the (110) SrPtO₃ surface (#63) (9.2 Å film) was studied in r2SCAN, where its surface energy σ equals 1.59 J/m².
the (001) Ti₄MnSe₈ surface (#216) (5.2 Å film) was studied in PET-OMat-S (machine-learned potential), where its surface energy σ equals 0.21 J/m².
the (100) CoPdSi surface (#129) (14.0 Å film) was studied in BEEF-vdW (remark: doubtful: it includes the strain energy of another functional's geometry), where its surface energy σ equals 1.97 J/m².
the (101̄0) UHg₂ surface (#191) (4.4 Å film) was studied in LDA, where its surface energy σ equals 1.22 J/m².
the (100) RhCu₃ surface (#139) (7.3 Å film) was studied in PET-OMat-S (machine-learned potential), where its surface energy σ equals 1.74 J/m².
the (110) La₃CuO₆ surface (#10) (12.6 Å film) was studied in PBEsol, where its surface energy σ equals 0.74 J/m².
the (112̄0) CaSb surface (#160) (9.7 Å film) was studied in r2SCAN, where its surface energy σ equals 0.75 J/m².
Within r2SCAN, the (100) surface of PdAu3In2 (C2/m) (5.9 Å film) (remark: doubtful: it includes the strain energy of another functional's geometry) is found to have a surface energy σ of 0.87 J/m².
the (100) CaCuSn surface (#129) (4.4 Å film) was studied in SOGGA (remark: doubtful: it includes the strain energy of another functional's geometry), where its surface energy σ equals 0.92 J/m².
The (110) surface of Pt5Ni4 (I4/mmm) (5.7 Å film) was studied in PET-OMat-S (machine-learned potential), where its surface energy σ equals 1.99 J/m².
the (112̄0) SrPdF₆ surface (#166) (3.6 Å film) was studied in optB88-vdW (remark: doubtful: it includes the strain energy of another functional's geometry), where its surface energy σ equals 0.39 J/m².
the (100) ScTiIr surface (#62) (9.7 Å film) was studied in r2SCAN, where its surface energy σ equals 1.91 J/m².
the (001) YNiAu surface (#14) (6.8 Å film) was studied in r2SCAN, where its surface energy σ equals 1.49 J/m².
Within r2SCAN, the (110) Hf₂Au₃ surface (#139) (7.3 Å film) is found to have a surface energy σ of 1.42 J/m².
Within LAK, the (0001) surface of Li2NiO2 (P-3m1) (14.8 Å film) (remark: doubtful: it includes the strain energy of another functional's geometry) is found to have a surface energy σ of 0.51 J/m².
the (100) MgLaPd₂Al surface (#129) (10.7 Å film) was studied in HISS (remark: doubtful: it includes the strain energy of another functional's geometry), where its surface energy σ equals 1.04 J/m².
The (110) surface of La4YAu5 (P4/mmm) (10.4 Å film) was studied in SevenNet-0 (machine-learned potential), where its surface energy σ equals 0.51 J/m².
the (110) Ti₅Ru₄Rh surface (#123) (8.6 Å film) was studied in optB88-vdW (remark: doubtful: it includes the strain energy of another functional's geometry), where its surface energy σ equals 2.51 J/m².
the (100) AgZn₄ surface (#12) (11.8 Å film) was studied in r2SCAN, where its surface energy σ equals 0.75 J/m².
The (110) surface of V3W5 (P4/mmm) (4.4 Å film) was studied in HISS (remark: doubtful: it includes the strain energy of another functional's geometry), where its surface energy σ equals 3.74 J/m².
Within r2SCAN, the (112̄0) CaY₂Te₃ surface (#164) (6.5 Å film) is found to have a surface energy σ of 0.75 J/m².
the (010) In₂Au₂Sn surface (#11) (9.4 Å film) was studied in r2SCAN+SOC (remark: doubtful: it includes the strain energy of another functional's geometry), where its surface energy σ equals 0.70 J/m².
Within r2SCAN, the (100) surface of BaCu2Si (Pmmn) (12.5 Å film) is found to have a surface energy σ of 0.85 J/m².
Within PBEsol, the (100) surface of Nb6WRh (I4/mmm) (11.4 Å film) is found to have a surface energy σ of 2.61 J/m².